Calculated properties

According to r2SCAN meta-GGA, Ba2Ru3O8 (C2/m) has a density of states within about 0.4 eV of the Fermi level of 0.629 states/eV per atom.
According to r2SCAN meta-GGA, Al2Co3Mn (#164) (+3% strain along [0001], no Poisson relaxation) has a density of states within about 0.4 eV of the Fermi level of 0.571 states/eV per atom, a spin polarisation near the Fermi level of 30.81 % and a largest spin moment on one atom of 2.985 μB.
According to r2SCAN meta-GGA, AsCNbZr (#164) ((10-10) biaxial strain, ε = -1.2%) has a density of states within about 0.4 eV of the Fermi level of 0.332 states/eV per atom, an energy relative to the unstrained cell of 5.213 meV/atom and a mean in-plane stress, positive in tension of -4.633 GPa.
At the rev-vdW-DF2 level, Pd2Se3Te (#7) (under biaxial strain of +1.5% in the (010) plane, other dimensions fixed) shows a density of states within about 0.4 eV of the Fermi level of 0.585 states/eV per atom, an energy relative to the unstrained cell of 4.648 meV/atom and a mean in-plane stress, positive in tension of 2.397 GPa.
According to r2SCAN meta-GGA, IrMo3PtRu (#38) (ε_[001] = +2.4%, uniaxial) has a density of states within about 0.4 eV of the Fermi level of 0.763 states/eV per atom and a uniaxial stress, positive in tension of 7.191 GPa.
At the r2SCAN meta-GGA level, La6As2SbBi3 (C2/m) (-1% biaxial strain in the (010) plane) shows a density of states within about 0.4 eV of the Fermi level of 0.139 states/eV per atom, an energy relative to the unstrained cell of 2.431 meV/atom and a mean in-plane stress, positive in tension of -1.141 GPa.
According to HISS, Ta2HfGe3C6 (P3m1) has a density of states within about 0.4 eV of the Fermi level of 0.235 states/eV per atom.
At the DFT (PBEsol) level, Ta5V3N8 (Amm2) shows a density of states within about 0.4 eV of the Fermi level of 0.285 states/eV per atom, a shear modulus (Hill average) of 222.2 GPa, a Young's modulus (Hill average) of 551.3 GPa, a Poisson's ratio (Hill average) of 0.240, a longitudinal speed of sound in a polycrystal of 7.220 km/s and a transverse speed of sound in a polycrystal of 4.221 km/s.
At the r2SCAN+D3(BJ) level, S5V2 (#11) (ε_[010] = +0.5%, uniaxial) shows a density of states within about 0.4 eV of the Fermi level of 0.179 states/eV per atom.
According to DFT (PBEsol), Y6Al3O2 (I4/mmm) (on the lattice of Y6In3O2) has a density of states within about 0.4 eV of the Fermi level of 0.619 states/eV per atom, a shear modulus (Hill average) of 29.56 GPa, a Young's modulus (Hill average) of 75.71 GPa, an elastic constant C11 of 102.8 GPa, an elastic constant C12 of 48.86 GPa and an elastic constant C13 of 35.13 GPa.
According to MS-B86bl, Ba4Ir4Ga2SiGe (I4mm) has a density of states within about 0.4 eV of the Fermi level of 0.530 states/eV per atom.
At the vdW-DF-C09 level, CrO6W (#129) shows a density of states within about 0.4 eV of the Fermi level of 0.120 states/eV per atom.
According to rev-vdW-DF2, HfNbSn2TaZr (#39) has a density of states within about 0.4 eV of the Fermi level of 0.602 states/eV per atom.
At the r2SCAN meta-GGA level, Al6Ni5 (#71) shows a density of states within about 0.4 eV of the Fermi level of 0.391 states/eV per atom.
At the DFT (PBEsol) level, Ag2Sb2MnSe6 (C2) (C2 order with 67% unlike pairs) shows a density of states within about 0.4 eV of the Fermi level of 0.336 states/eV per atom, a spin polarisation near the Fermi level of 41.79 %, a largest spin moment on one atom of 3.334 μB and an energy relative to the C2/m order of 1.670 meV/atom.
At the vdW-DF2 level, Fe9PdPt2 (#123) shows a density of states within about 0.4 eV of the Fermi level of 1.479 states/eV per atom, a spin polarisation near the Fermi level of -9.17 % and a largest spin moment on one atom of 2.540 μB.
At the DFT (PBEsol) level, Hf3TiFe8 (R3m) (+0.75% biaxial strain in the (10-10) plane) (remark: doubtful) shows a density of states within about 0.4 eV of the Fermi level of 0.950 states/eV per atom, a spin polarisation near the Fermi level of -11.50 %, a largest spin moment on one atom of 1.781 μB, an energy relative to the unstrained cell of 1.512 meV/atom and a mean in-plane stress, positive in tension of 2.409 GPa.
According to DFT-LDA, HfMo2O8Ti (#10) has a density of states within about 0.4 eV of the Fermi level of 0.520 states/eV per atom, a spin polarisation near the Fermi level of 55.49 % and a largest spin moment on one atom of 1.456 μB.
At the r2SCAN meta-GGA level, As4Au4Y3 (#71) shows a density of states within about 0.4 eV of the Fermi level of 0.378 states/eV per atom.
According to HSE06 hybrid DFT, Co3PtPd3Al (C2/c) has a density of states within about 0.4 eV of the Fermi level of 0.289 states/eV per atom, a spin polarisation near the Fermi level of -21.81 % and a largest spin moment on one atom of 2.337 μB.
According to r2SCAN meta-GGA, Au2Pd10SSe (#139) has a density of states within about 0.4 eV of the Fermi level of 0.615 states/eV per atom.
At the DFT (PBEsol) level, WMoRu5Ir (Amm2) shows a density of states within about 0.4 eV of the Fermi level of 0.846 states/eV per atom.
At the LAK level, L10 PtV shows a density of states within about 0.4 eV of the Fermi level of 0.739 states/eV per atom.
At the r2SCAN meta-GGA level, CoIn2 (#70) (ε_[001] = -0.75%, uniaxial) (remark: doubtful: the average over energy may be far from the value at the Fermi level itself, and can even change the other way) shows a density of states within about 0.4 eV of the Fermi level of 0.860 states/eV per atom.